First-principles data

| Compound | Case | Method | Remark | Result |
|---|---|---|---|---|
| bare W(110) | reaction [S]* + Mo(NMe2)4 → NMe2* + [S]Mo(NMe2)3* (Mo(NMe2)4 = tetrakis(dimethylamido)molybdenum) at a full inhibitor layer of butanethiol (bound by BuSH → C4H9* + S* + ½ H2; 2.7 per nm²), less one molecule per cell,, 1.48 nm² cell, gas at 10 Pa | transition-state theory on optB88-vdW//r2SCAN+rVV10 | not checked against measurements; from a constrained structure, not a true saddle; its electronic state is in doubt; the product can fall back, so it assumes a further step that takes 1 s; the top may be a constrained point on the way into the layer; with estimated vibrations | log10 of the net rate per site in s⁻¹ at 150 °C, ignoring competing reactions -6.6; log10 of the net rate per site in s⁻¹ at 250 °C, ignoring competing reactions -8.1; log10 of the net rate per site in s⁻¹ at 350 °C, ignoring competing reactions -9.6 |
| β-Si3N4(0001) with 6.0 OH and 6.0 NH per nm² | reaction Mo(C6H6)2 → Mo(C6H6)* + C6H6, 1.50 nm² cell, gas at 10 Pa | transition-state theory on rev-vdW-DF2//r2SCAN+rVV10 | this method missed its lab check on sticking probabilities; a lower path may exist; a structure isn't fully relaxed; an upper limit; from a constrained structure, not a true saddle; the final products' energy is unknown; the product isn't quite the equation's; the slab has a lower form; with estimated vibrations | log10 of the net rate per site in s⁻¹ at 150 °C, ignoring competing reactions -28.9; log10 of the net rate per site in s⁻¹ at 250 °C, ignoring competing reactions -23.4; log10 of the net rate per site in s⁻¹ at 350 °C, ignoring competing reactions -19.7; log10 of the net rate per site in s⁻¹ at 450 °C, ignoring competing reactions -17.0 |